Computed values

La₃HfBi₅ [P6₃/mcm], Sr incorporated on the La sublattice, 1 in 12 | HSE06 | electronic DOS in a window of about ±0.4 eV centered on the Fermi energy 0.270 states/eV per atom
Y3AlN [Pm-3m], Sn substituting for Al, 1 in 8 | LDA | electronic DOS in a window of about ±0.4 eV centered on the Fermi energy 0.425 states/eV per atom